{"compound": "fcc PuH₂", "system": "neutral C interstitial, 24-atom simulation cell, H-rich chemical potentials", "method": "HSE06", "remark": "not the ground state; doubtful: it includes the strain energy of another functional's geometry", "defect formation enthalpy ΔH_f [eV]": 1.7}
{"compound": "Hf₂Zr₄PtAu₃Ni₂Al₆", "space_group": "Cm", "method": "r²SCAN+rVV10", "volume per atom [Å³ per atom]": 17}
{"compound": "MgO", "space_group": "Fm-3m", "method": "HSE06", "computed band-gap energy [eV]": 6.6, "experiment": "band gap = 7.8 eV (rock-salt, approximate)"}
{"compound": "URuB₄", "space_group": "Cmmm", "system": "neutral B-site vacancy (site 3 of 3), supercell size: 24 atoms, reference: pure elements", "method": "r2SCAN", "defect formation enthalpy ΔH_f [eV]": 1.4}
{"compound": "Y₃MnAl₃Ge₂ (101̄0)", "space_group": "P6̄2m", "system": "11.9 Å thick layer", "method": "MS0", "remark": "not the ground state; doubtful: it includes the strain energy of another functional's geometry", "surface energy σ [J/m2]": 1.2}
{"compound": "BaIr₄In₆", "space_group": "I4̄2m", "method": "PET-MAD-S 1.6 (machine-learned potential)", "E_form [eV/atom]": -0.4}
{"compound": "Sc₇P₃", "space_group": "P6₃mc", "system": "neutral Sc-site vacancy (site 1 of 3), 40-atom simulation cell, Sc-rich chemical potentials", "method": "r²SCAN+rVV10", "defect formation enthalpy ΔH_f [eV]": 2.8}
{"compound": "Mo₂SeTe₃", "space_group": "C2/m", "system": "free-standing 2D crystal, 1 monolayer", "method": "r2SCAN", "remark": "doubtful", "E_vac − E_CBM [eV]": 3.7}
{"compound": "Ga₄NP₂As", "space_group": "P3m1", "system": "neutral As-site vacancy, supercell of 32 atoms", "method": "r2SCAN", "average outward breathing displacement of the defect's nearest neighbours [Å]": -0.089, "largest atomic shift in the host crystal [Å]": 0.340}
{"compound": "CdCN₂ (110)", "space_group": "I4̄2d", "system": "3.4 Å thick layer", "method": "WC", "E_vac − E_CBM [eV]": 2.6}
{"compound": "SiO₂", "space_group": "P1", "system": "O-site N (site 7 of 8), site fraction 1/16", "method": "PBEsol", "lattice parameter a [Å]": 4.986, "b-axis lattice constant [Å]": 7.101, "cell length c [Å]": 7.216, "average bond length at the dopant site (2 nearest neighbors) [Å]": 1.711, "change in average atomic volume [%]": 1.065}
{"compound": "melilite-type Sr₂CuSi₂O₇", "method": "r²SCAN+D3(BJ)", "largest atomic spin magnetic moment [μB]": 0.704}